Calculated properties

optB88-vdW//rev-vdW-DF2 run on CH3CH2I* dissociation to C2H5* + I* on CH3/Ru(0001) with 5.9 CH3 species/nm², supercell area of 1.02 nm² (remark: not checked against measurements) finished: ΔE_rxn (species adsorbed separately) = -1.64 eV
rev-vdW-DF2 run on CHCHCHCHCHCH* → CHCHCHCCHCH* + H* on Rh(100) (remark: not checked against measurements) finished: ΔE_rxn (species adsorbed separately) = -0.03 eV
RPBE//rev-vdW-DF2 run on reaction AlH(EtCp)* → AlH* + (EtCp)* on Al/Ru-terminated RuAl(110) (remark: this method puts whole depositions too far uphill; an adsorbate's ring lies on the surface, and has nearly left its metal) finished: ΔE_rxn (species adsorbed separately) = -0.11 eV